Simulation summary

Q: What does r2SCAN+U+rVV10 shifted to the HSE06 gap give for trigonal HgVSbCl$_6$ in P312?
A: The ordinary refractive index at 589 nm is 1.83 and the refractive index n in the crystallographic c direction at λ = 589 nm is 1.82.

Task: estimate the DFT-r2SCAN result for monoclinic Li$_2$AlRhO$_4$ in C2/m.
Answer: energy spacing of the two uppermost valence bands 0.46 eV